Within r2SCAN on HSE06 geometries, Ir_Zr in monoclinic ZrO2 (charge +1, spin 1, about C1 symmetry, nucleus: O with 1 Ir at 1.85 Å and 2 Zr at 2.18 to 2.27 Å, 1.85 Å from the atom with the most spin) (remark: the ground state is unsure; in a test radical the isotropic part was over 25% off the all-electron value) is found to have an isotropic hyperfine parameter a for ¹⁷O of -20.0 MHz and an anisotropic ¹⁷O hyperfine coupling constant b (A∥ = a + 2b) of 12.4 MHz.

Within DD-PBE0 on HSE06 geometries, interstitial Ta in α-Al2O3 (space group R-3c) (charge +2, spin 1/2, about Ci symmetry, nucleus: O with 4 Al at 1.88 to 2.21 Å and 1 Ta at 2.08 Å, 2.08 Å from the atom with the most spin, mean of 2 alike) (remark: this charge is never the stable one) is found to have an isotropic hyperfine parameter a for ¹⁷O of 2.84 MHz, an anisotropic ¹⁷O hyperfine coupling constant b (A∥ = a + 2b) of -3.79 MHz, a quadrupolar coupling constant χ of oxygen-17 of -1.19 MHz and an atomic spin population (Voronoi partitioning) of 0.032 electrons.

Within DFT-HSE06, a Si_Hf-S_O pair in m-HfO2 (charge -1, spin 1/2, on the O site with 4 Hf at a mean 2.20 Å, about C1 symmetry, nucleus: O with 4 Hf at 2.13 to 2.34 Å, 5.01 Å from the atom with the most spin) (remark: this charge is never the stable one) is found to have an isotropic hyperfine parameter a for ¹⁷O of -7.86 MHz, an anisotropic ¹⁷O hyperfine coupling constant b (A∥ = a + 2b) of -1.59 MHz, a quadrupolar coupling constant χ of oxygen-17 of -0.79 MHz, a quadrupole asymmetry parameter of 0.75, an atomic spin population (Voronoi partitioning) of 0.017 electrons and a s contribution to the site's PAW-sphere spin magnetisation of 0.001 electrons.

A Na_i-B_Si pair in quartz (SiO2) (space group P3221) (charge +1, spin 1/2, about C1 symmetry, nucleus: O with 1 Si at 1.67 Å and 1 Na at 2.26 Å, with the most spin) was studied in r2SCAN on HSE06 geometries (remark: not fully relaxed; in a test radical the isotropic part was over 25% off the all-electron value), where its isotropic hyperfine parameter a for ¹⁷O equals -94.5 MHz and its anisotropic ¹⁷O hyperfine coupling constant b (A∥ = a + 2b) equals -128 MHz.

Co_Hf in HfSiO4 (space group I41/amd) (charge +1, spin 3, about C1 symmetry, nucleus: O with 1 Si at 1.63 Å, 1 Co at 1.97 Å and 1 Hf at 2.25 Å, 1.97 Å from the atom with the most spin) was studied in DFT-HSE06 (remark: a lower, rearranged state exists; the ground state is unsure), where its isotropic hyperfine parameter a for ¹⁷O equals -12.8 MHz, its anisotropic ¹⁷O hyperfine coupling constant b (A∥ = a + 2b) equals 2.01 MHz, its atomic spin population (Voronoi partitioning) equals 0.120 electrons, its s contribution to the site's PAW-sphere spin magnetisation equals 0.010 electrons and its spin-up minus spin-down p occupation in the atom's PAW sphere equals 0.102 electrons.

Within r2SCAN on HSE06 geometries, Cr_Ti in anatase TiO2 (charge +2, spin 1, about Cs symmetry, nucleus: O with 1 Cr at 1.78 Å and 2 Ti at 2.02 Å, 1.78 Å from the atom with the most spin) (remark: a lower, rearranged state exists; the ground state is unsure; in a test radical the isotropic part was over 25% off the all-electron value) is found to have an isotropic hyperfine parameter a for ¹⁷O of 2.08 MHz and an anisotropic ¹⁷O hyperfine coupling constant b (A∥ = a + 2b) of -3.61 MHz.

Cu_Y in cubic Y2O3 (space group Ia-3) (charge -1, spin 1/2, on the Y site with 6 O at a mean 2.28 Å, about C1 symmetry, nucleus: O with 1 Cu at 2.05 Å and 3 Y at 2.24 to 2.33 Å, 2.05 Å from the atom with the most spin) was studied in r2SCAN on HSE06 geometries (remark: in a test radical the isotropic part was over 25% off the all-electron value), where its isotropic hyperfine parameter a for ¹⁷O equals -22.1 MHz and its anisotropic ¹⁷O hyperfine coupling constant b (A∥ = a + 2b) equals -9.71 MHz.

A V_O-Y_Ge pair in α-quartz GeO2 (space group P3121) (charge 0, spin 1/2, about C1 symmetry, nucleus: O with 2 Ge at 1.77 to 1.78 Å and 1 Y at 2.90 Å, 1.78 Å from the atom with the most spin) was studied in DD-PBE0 on HSE06 geometries (remark: this charge is never the stable one), where its isotropic hyperfine parameter a for ¹⁷O equals -44.4 MHz, its anisotropic ¹⁷O hyperfine coupling constant b (A∥ = a + 2b) equals -17.2 MHz, its quadrupolar coupling constant χ of oxygen-17 equals -6.35 MHz and its atomic spin population (Voronoi partitioning) equals 0.095 electrons.

Within r2SCAN on HSE06 geometries, a Cu_Zn-Al_Zn pair in wurtzite ZnO (space group P63mc) (charge +1, spin 1/2, about Cs symmetry, nucleus: O with 1 Cu at 1.93 Å and 3 Zn at 1.97 to 1.99 Å, 1.93 Å from the atom with the most spin, mean of 2 alike) (remark: in a test radical the isotropic part was over 25% off the all-electron value) is found to have an isotropic hyperfine parameter a for ¹⁷O of -19.0 MHz and an anisotropic ¹⁷O hyperfine coupling constant b (A∥ = a + 2b) of -13.0 MHz.

A Ta_Hf-Si_Hf pair in ordered Hf0.5Zr0.5O2 (space group Pc) (polar orthorhombic phase, Hf and Zr in alternate (001) planes, charge 0, spin 1/2, about C1 symmetry, nucleus: O with 1 Ta at 1.95 Å and 2 Zr at 2.03 to 2.11 Å, 1.95 Å from the atom with the most spin) was studied in DD-PBE0 on HSE06 geometries (remark: this charge is never the stable one), where its isotropic hyperfine parameter a for ¹⁷O equals 3.34 MHz, its anisotropic ¹⁷O hyperfine coupling constant b (A∥ = a + 2b) equals -2.03 MHz, its quadrupolar coupling constant χ of oxygen-17 equals 1.50 MHz and its atomic spin population (Voronoi partitioning) equals 0.018 electrons.

Hg_Ga in β-Ga2O3 (charge +1, spin 1, on the Ga site with 6 O at a mean 2.00 Å, about Cs symmetry, nucleus: O with 3 Ga at 1.89 to 2.13 Å and 1 Hg at 2.14 Å, 2.14 Å from the atom with the most spin) was studied in PBEsol on HSE06 geometries, where its isotropic hyperfine parameter a for ¹⁷O equals -17.4 MHz, its anisotropic ¹⁷O hyperfine coupling constant b (A∥ = a + 2b) equals -19.4 MHz, its quadrupolar coupling constant χ of oxygen-17 equals -3.63 MHz and its atomic spin population (Voronoi partitioning) equals 0.237 electrons.

Within DD-PBE0 on HSE06 geometries, B on Mg's site next to interstitial H in MgO (space group Fm-3m) (charge +1, spin 1/2, about Cs symmetry, nucleus: O with 5 Mg at 1.99 to 2.07 Å, 2.79 Å from the atom with the most spin, mean of 2 alike) (remark: this charge is never the stable one) is found to have an isotropic hyperfine parameter a for ¹⁷O of -19.7 MHz, an anisotropic ¹⁷O hyperfine coupling constant b (A∥ = a + 2b) of -4.25 MHz, a quadrupolar coupling constant χ of oxygen-17 of 1.22 MHz and an atomic spin population (Voronoi partitioning) of 0.025 electrons.